Computed values

Task: estimate the r²SCAN result for Ta substituting for Ga in gallium mononitride (in the q = +2 charge state) (remark: such values missed their lab check).
Answer: initial-state N 1s binding-energy shift from the perfect crystal (mean over 3 atoms 1.9 Å from the defect's centre, the lower in value of 2 sorts there) 1.31 eV, initial-state N 1s binding-energy shift from the perfect crystal (one atom 1.9 Å from the defect's centre, the higher in value of 2 sorts there) 1.38 eV and initial-state N 1s binding-energy shift from the perfect crystal (one atom 3.2 Å from the defect's centre) 0.92 eV

Task: estimate the r²SCAN result for a boron–nitrogen divacancy in h-boron nitride (experimental lattice constants, q = 0) (remark: such values missed their lab check).
Answer: initial-state N 1s binding-energy shift from the perfect crystal (one atom 1.8 Å from the defect's centre, the lower in value of 2 sorts there) 1.77 eV, initial-state N 1s binding-energy shift from the perfect crystal (one atom 1.8 Å from the defect's centre, the higher in value of 2 sorts there) 1.83 eV, initial-state N 1s binding-energy shift from the perfect crystal (mean over 2 atoms 2.3 Å from the defect's centre) 0.52 eV, initial-state N 1s binding-energy shift from the perfect crystal (mean over 2 atoms 3.2 Å from the defect's centre) -0.22 eV and initial-state N 1s binding-energy shift from the perfect crystal (one atom 3.8 Å from the defect's centre) -0.43 eV

Q: What does r²SCAN give for a pair made of B substituting for Si and H in an interstitial position in β-trisilicon tetranitride (in the q = 0 charge state) (remark: such values missed their lab check)?
A: The initial-state N 1s binding-energy shift from the perfect crystal (one atom 1.5 Å from the defect's centre) is 0.21 eV, the initial-state N 1s binding-energy shift from the perfect crystal (one atom 1.6 Å from the defect's centre) is -0.21 eV, the initial-state N 1s binding-energy shift from the perfect crystal (one atom 1.9 Å from the defect's centre) is 0.19 eV, the initial-state N 1s binding-energy shift from the perfect crystal (one atom 2.2 Å from the defect's centre) is 0.08 eV, the initial-state Si 2p binding-energy shift from the perfect crystal (one atom 2.4 Å from the defect's centre) is 0.20 eV and the initial-state N 1s binding-energy shift from the perfect crystal (one atom 2.8 Å from the defect's centre) is 0.27 eV.

Q: What does r²SCAN give for Zr substituting for Al in aluminium nitride (in the q = +1 charge state) (remark: such values missed their lab check)?
A: The initial-state N 1s binding-energy shift from the perfect crystal (mean over 3 atoms 2.0 Å from the defect's centre) is 0.75 eV, the initial-state N 1s binding-energy shift from the perfect crystal (one atom 2.1 Å from the defect's centre) is 0.89 eV and the initial-state N 1s binding-energy shift from the perfect crystal (one atom 2.9 Å from the defect's centre) is 0.93 eV.